First-principles data

According to r2SCAN (CP2K, relaxed, basis: DZVP, force limit: 0.08, mesh: 1, repeats: 2x2x1, spin orbit: False), the O–Si(IV)–O diffusion step for gallium at the model E interface between Si(110) and SiO2 (around site 30, Si–O–Si angles of 169° and 150°) in a cell carrying charge +1 has a formation energy relative to the atom in crystalline Si and a host with the same charge of 2.61 eV.
According to r2SCAN (VASP, relaxed, arrangements: 3), an elementary diffusion step of P along Si(IV)–O–Si(IV) unit no. 5 (bridging angle 117°) in the amorphous SiO2 network (model F, charge state +1) has a formation energy relative to the atom in crystalline Si and a host with the same charge of 2.48 eV.
According to DFT-HSE06, F hopping along Si³⁺-O-Si⁴⁺ at a Si(111)/SiO2 interface, model B (across 22: Si-O-Si 137°) at -2.4% strain with charge -1 has a formation energy relative to the atom in crystalline Si and a host with the same charge of -2.09 eV.
According to DFT-HSE06, the O jump along Si(0)-Si(2+)-O in model B of the SiO2/Si(001) interface (entry 35, Si-Si bond length 2.42 Å, Si-O-Si bond angle 145°) with a net charge of +1 has a formation energy relative to the atom in crystalline Si and a host with the same charge of -1.59 eV, an energy change in the hop of 5.98 eV and a migration barrier of 6.69 eV.